1. Na2PdS2 (No. 36): PET-OMat-S (machine-learned potential) K_0 39 GPa
2. Fe2WCSn (No. 123), lattice parameters set to Fe2CrCSn values: PET-OMat-S (machine-learned potential) K_0 277 GPa